Calculated properties

* intermetallic Th2Rh6Be (Fm-3m): DFT (r2SCAN) net magnetic moment 0.00 μB per atom
* TlNbCl6 (thallium niobium chloride) (C2/c): r2SCAN+rVV10 net magnetic moment 0.00 μB per atom
* intermetallic ZrRh (Pnma): DFT (r2SCAN) net magnetic moment 0.00 μB per atom
* intermetallic Ca2LaIr (Cmcm): vdW-DF-cx net magnetic moment 0.00 μB per atom
* Sc3NCl3 (R-3): r2SCAN+rVV10 net magnetic moment 0.00 μB per atom
* V3GeN (Cmcm): DFT (r2SCAN) net magnetic moment 0.00 μB per atom
* CuHg2AlSe4 (copper mercury aluminum selenide) (I-4): r2SCAN+rVV10 net magnetic moment 0.00 μB per atom
* cobalt pyrovanadate (P21/c): DFT (r2SCAN) net magnetic moment 0.00 μB per atom